{"formula": "(11-20)-oriented KIrS2 surface", "sg": "R3m, #160", "case": "12.9 Å thick", "xc": "DFT-PBEsol", "surface energy [J m-2]": 0.96}
{"formula": "(11-20)-oriented HgZnSSe surface", "sg": "R3m, #160", "case": "8.1 Å thick", "xc": "DFT (LDA)", "remark": "doubtful: it includes the strain energy of another functional's geometry", "surface energy [J m-2]": 0.30}
{"formula": "(110)-oriented Y3Sc7 surface", "sg": "C2/m, #12", "case": "9.0 Å thick", "xc": "HISS", "remark": "doubtful: it includes the strain energy of another functional's geometry", "surface energy [J m-2]": 1.15}
{"formula": "(010)-oriented In2Ga2STe5 surface", "sg": "Cm, #8", "case": "4.2 Å thick", "xc": "DFT-HSE06", "surface energy [J m-2]": 0.16}
{"formula": "(010)-oriented Li2BrI surface", "sg": "Cm, #8", "case": "8.6 Å thick", "xc": "DFT-PBEsol", "surface energy [J m-2]": 0.17}
{"formula": "(100)-oriented Ti3Ta surface", "sg": "Imm2, #44", "case": "7.0 Å thick", "xc": "DFT-PBEsol", "surface energy [J m-2]": 2.26}
{"formula": "(100)-oriented Sc4CS3 surface", "sg": "I4/mmm, #139", "case": "7.6 Å thick", "xc": "r2SCAN+D3(BJ)", "remark": "doubtful: it includes the strain energy of another functional's geometry", "surface energy [J m-2]": 0.92}
{"formula": "(10-11)-oriented VW8Mo4 surface", "sg": "R-3m, #166", "case": "7.6 Å thick", "xc": "DFT-r2SCAN", "surface energy [J m-2]": 3.79}
{"formula": "WRu5", "sg": "P-62m", "case": "(10-10) surface, 4.1 Å film", "xc": "DFT-r2SCAN", "surface energy [J m-2]": 3.25}
{"formula": "(110)-oriented Ti13Ni2 surface", "sg": "P-1, #2", "case": "8.3 Å thick", "xc": "HISS", "remark": "doubtful: it includes the strain energy of another functional's geometry", "surface energy [J m-2]": 2.38}
{"formula": "(100)-oriented TaMo3 surface", "sg": "C2/m, #12", "case": "4.7 Å thick", "xc": "DFT-PBEsol", "surface energy [J m-2]": 3.67}
{"formula": "(0001)-oriented Fe3Pt surface", "sg": "R-3m, #166", "case": "4.3 Å thick", "xc": "DFT-HSE06", "remark": "doubtful: it includes the strain energy of another functional's geometry", "surface energy [J m-2]": 2.02}
{"formula": "(110)-oriented ZrNbMn2 surface", "sg": "P4/mmm, #123", "case": "4.3 Å thick", "xc": "DFT-r2SCAN", "remark": "doubtful: it includes the strain energy of another functional's geometry", "surface energy [J m-2]": 1.67}
{"formula": "(001)-oriented YZn3 surface", "sg": "Pnma, #62", "case": "9.9 Å thick", "xc": "DFT (LDA)", "remark": "doubtful: it includes the strain energy of another functional's geometry", "surface energy [J m-2]": 1.39}
{"formula": "(001)-oriented Nb6Mo5Al surface", "sg": "Immm, #71", "case": "6.8 Å thick", "xc": "DFT-PBEsol", "surface energy [J m-2]": 2.94}
{"formula": "(010)-oriented InGa3AsSb3 surface", "sg": "Cm, #8", "case": "5.5 Å thick", "xc": "DFT-HSE06", "remark": "doubtful: it includes the strain energy of another functional's geometry", "surface energy [J m-2]": 0.19}
{"formula": "(110)-oriented MgLa2Al surface", "sg": "Fm-3m, #225", "case": "5.4 Å thick", "xc": "HSE12s", "remark": "doubtful: it includes the strain energy of another functional's geometry", "surface energy [J m-2]": 0.90}
{"formula": "(10-10)-oriented Y6GaSn2 surface", "sg": "P-62m, #189", "case": "14.2 Å thick", "xc": "DFT-HSE06", "remark": "doubtful: it includes the strain energy of another functional's geometry", "surface energy [J m-2]": 1.02}
{"formula": "(11-20)-oriented La2CoSi surface", "sg": "R3m, #160", "case": "10.1 Å thick", "xc": "DFT-PBEsol", "surface energy [J m-2]": 1.06}
{"formula": "(100)-oriented Hg4ZnS5 surface", "sg": "I-4m2, #119", "case": "4.1 Å thick", "xc": "DFT (LDA)", "remark": "doubtful: it includes the strain energy of another functional's geometry", "surface energy [J m-2]": 0.41}
{"formula": "(001)-oriented UWC2 surface", "sg": "Pnma, #62", "case": "16.5 Å thick", "xc": "PBEsol+SOC", "remark": "doubtful: it includes the strain energy of another functional's geometry", "surface energy [J m-2]": 3.38}
{"formula": "In3Ga2P5", "sg": "I-4m2", "case": "(100) surface, 6.0 Å film", "xc": "DFT-HSE06", "surface energy [J m-2]": 0.77}
{"formula": "FrAsSe3", "sg": "P21", "case": "(100) surface, 19.8 Å film", "xc": "PET-MAD-S 1.6 (machine-learned potential)", "surface energy [J m-2]": 0.35}
{"formula": "(11-20)-oriented Zr3MoAl2N2 surface", "sg": "P3m1, #156", "case": "4.8 Å thick", "xc": "DFT-PBEsol", "surface energy [J m-2]": 1.97}